Simulation summary

With SevenNet-0 (machine-learned potential), we obtain for wurtzite CdO(11-20) surface (film thickness 7.3 Å) a surface energy γ of 0.64 J/m^2. In experiments on CdO (Fm-3m), the mean surface energy is 0.5 J/m² (rough surface enthalpy from heat of dissolution of powder, heat of solution calorimetry). With DFT-PBEsol, we obtain for Al$_3$InN$_4$(010) surface (Cm, no. 8) (film thickness 4.8 Å) a surface energy γ of 2.06 J/m^2. Calculations on the (110) surface of L10 PtPd (P4/mmm) (13.6 Å film) with DFT-PBEsol yield a surface energy γ of 2.15 J/m^2. Calculations on In$_2$O$_6$W(001) surface (P4$_2$/mnm, no. 136) (film thickness 19.3 Å) with WC (remark: doubtful: it includes the strain energy of another functional's geometry) yield a surface energy γ of 1.25 J/m^2. With DFT-r2SCAN, we obtain for S$_2$Sn(001) surface (Fd-3m, no. 227) (film thickness 10.5 Å) a surface energy γ of 0.39 J/m^2. With PET-OMAD-S (machine-learned potential), we obtain for HfN$_4$Sr$_2$Zr(010) surface (C2/m, no. 12) (film thickness 6.7 Å) a surface energy γ of 1.43 J/m^2. With PET-MAD-S 1.6 (machine-learned potential), we obtain for N$_5$Ti$_4$Zr(100) surface (C2/m, no. 12) (film thickness 4.4 Å) a surface energy γ of 2.97 J/m^2. With DFT (LDA), we obtain for rhombohedral Sb(11-20) surface (film thickness 10.9 Å) (remark: doubtful: it includes the strain energy of another functional's geometry) a surface energy γ of 0.60 J/m^2. Calculations on BGeLiO$_4$(100) surface (I-4, no. 82) (film thickness 11.3 Å) with DFT-r2SCAN yield a surface energy γ of 1.69 J/m^2. With PET-OMat-S (machine-learned potential), we obtain for Mg$_4$PdZn(100) surface (C2/m, no. 12) (film thickness 15.2 Å) a surface energy γ of 0.66 J/m^2. Calculations on the (100) surface of GeZrO4 (Cmmm) (9.8 Å film) with DFT-PBEsol yield a surface energy γ of 1.00 J/m^2. Calculations on IrRu(11-20) surface (R-3m, no. 166) (film thickness 4.1 Å) with PW91 yield a surface energy γ of 3.03 J/m^2. With DFT-PBE, we obtain for MoP(10-10) surface (P6$_3$/mmc, no. 194) (film thickness 8.3 Å) (remark: doubtful: it includes the strain energy of another functional's geometry) a surface energy γ of 1.46 J/m^2. Calculations on the (0001) surface of TaGeSi (P3212) (13.4 Å film) with DFT-r2SCAN (remark: doubtful: it includes the strain energy of another functional's geometry) yield a surface energy γ of 2.17 J/m^2. With PBE+D4, we obtain for FeB-type LaSi(010) surface (film thickness 5.9 Å) (remark: doubtful: it includes the strain energy of another functional's geometry) a surface energy γ of 1.14 J/m^2. With DFT-PBEsol, we obtain for δ′-NTi$_2$(110) surface (film thickness 7.3 Å) a surface energy γ of 3.02 J/m^2. With DFT-PBE, we obtain for rutile-type O$_2$Si(100) surface (film thickness 12.7 Å) a surface energy γ of 0.98 J/m^2. Experimentally, O2Si (phase not stated) has a mean surface energy of 0.287 J/m² (surface free energy in vacuo). With DFT (LDA), we obtain for the (100) surface of TaAs (I41md) (3.4 Å film) a surface energy γ of 2.05 J/m^2. With PBE+D3(BJ), we obtain for AlGa$_2$P$_3$(100) surface (I-4m2, no. 119) (film thickness 3.9 Å) (remark: doubtful: it includes the strain energy of another functional's geometry) a surface energy γ of 0.88 J/m^2. Calculations on HfSe$_4$Zr(11-20) surface (R-3m, no. 166) (film thickness 5.0 Å) with rev-vdW-DF2 (remark: doubtful: it includes the strain energy of another functional's geometry) yield a surface energy γ of 0.08 J/m^2. Calculations on Ag$_2$Mg(110) surface (C2/m, no. 12) (film thickness 11.9 Å) with DFT-PBE yield a surface energy γ of 0.87 J/m^2. With EAM (force field), we obtain for the (0001) surface of 4H-Ag (P63/mmc) (16.4 Å film) a surface energy γ of 0.62 J/m^2. As measured, Ag (Fm-3m) has a mean surface energy of 1.14 J/m² (crystal-vapor). Calculations on CuTi$_2$(001) surface (I4/mmm, no. 139) (film thickness 15.9 Å) with DFT-r2SCAN yield a surface energy γ of 2.81 J/m^2. Calculations on rock-salt LaSe(110) surface (film thickness 12.7 Å) with MACE-MPA-0 (machine-learned potential) yield a surface energy γ of 0.84 J/m^2.